Simulation summary

When Lu2O2(SO4) (C2/c) is calculated with r2SCAN, the formation energy is -2.89 eV/atom. When 21R hexagonal perovskite Ba7Ca2Mn5O20 is calculated with r2SCAN+U, the formation energy is -2.58 eV/atom. We ran r2SCAN on the titanium vanadium carbide Ti4VC5 (R-3m) and found that its formation energy is -0.90 eV/atom. We ran r2SCAN+rVV10 on cristobalite-type BPO4 (I-4) and found that its formation energy is -2.52 eV/atom. When the zirconium tin oxide ZrSnO3 (R-3) is calculated with MS2, the formation energy is -2.53 eV/atom. When intermetallic WRu3 (P-6m2) is calculated with r2SCAN, the formation energy is 0.08 eV/atom. When intermetallic CoNi (Pmma) is calculated with r2SCAN, the formation energy is -0.02 eV/atom. We ran HSE06 on the lanthanum lutetium scandium telluride LaLuSc2Te6 (Cmc2_1) and found that its formation energy is -1.57 eV/atom. When HgZnSiO4 (I-4) is calculated with r2SCAN, the formation energy is -1.84 eV/atom. When the titanium niobium nitride Ti3NbN4 (R3m) is calculated with r2SCAN, the formation energy is -1.75 eV/atom. We ran r2SCAN on CsKMgBr2Cl2 (Pmc2_1) and found that its formation energy is -2.04 eV/atom. When intermetallic LaRh3Ga2 (P6/mmm) is calculated with r2SCAN, the formation energy is -0.87 eV/atom. When the magnesium cadmium zinc oxide Mg30CdZnO32 (P4/mmm) is calculated with r2SCAN, the formation energy is -2.86 eV/atom. We ran r2SCAN on SrRu2As2 (I4/mmm) and found that its formation energy is -0.77 eV/atom. When 1T-HfSe2 (P-3m1) is calculated with vdW-DF-cx, the formation energy is -1.33 eV/atom. We ran r2SCAN+rVV10 on the aluminum antimonide AlSb (Pnnm) and found that its formation energy is -0.06 eV/atom. In experiments on AlSb (F-43m), the formation enthalpy is -50.2 kJ/mol, or -0.26 eV/atom. We ran r2SCAN on the magnesium titanium tin nitride Mg3TiSn2N6 (Pmc2_1) and found that its formation energy is -0.81 eV/atom. When monoclinic WO3 (P2_1/c) is calculated with r2SCAN, the formation energy is -2.31 eV/atom. Measurements on WO3 (P21/c) find a formation enthalpy of -842.7 kJ/mol (monoclinic, 298 K). We ran r2SCAN+U+rVV10 on the mercury nickel oxide Hg2Ni3O8 (C2/m) and found that its formation energy is -0.62 eV/atom. When Cs2HgCd2Te3S (C2) (no spin) is calculated with r2SCAN, the formation energy is -0.83 eV/atom. When Cs4Al3Ti4BO16 (I-42m) is calculated with r2SCAN, the formation energy is -3.00 eV/atom. When Si11As4 (F-43m) is calculated with r2SCANh, the formation energy is -0.03 eV/atom. When BSCl (P6_3mc) is calculated with r2SCAN+rVV10, the formation energy is -0.74 eV/atom. We ran r2SCAN on Ba3GaN3HF (P-1) and found that its formation energy is -1.29 eV/atom. We ran r2SCAN on the barium aluminum hafnium oxide Ba3Al2HfO8 (P-3m1) and found that its formation energy is -3.35 eV/atom. When the thallium yttrium telluride TlY2Te4 (R-3m) is calculated with vdW-DF-cx, the formation energy is -1.03 eV/atom. We ran r2SCAN+rVV10 on the gold scandium telluride AuScTe2 (P-3m1) and found that its formation energy is -0.77 eV/atom. When the scandium zinc aluminum germanide Sc3ZnAl7Ge (P-1) is calculated with r2SCAN, the formation energy is -0.46 eV/atom. We ran r2SCAN+rVV10 on LiWAs (F-43m) (no spin) and found that its formation energy is 0.40 eV/atom. We ran r2SCAN on intermetallic Ni2CdIn (Fm-3m) and found that its formation energy is -0.04 eV/atom. We ran r2SCAN+rVV10 on Hf2BeGeTe (P-6m2) and found that its formation energy is -0.68 eV/atom. When the lead actinium oxide Pb2Ac2O7 (Fd-3m) is calculated with r2SCAN, the formation energy is -2.31 eV/atom.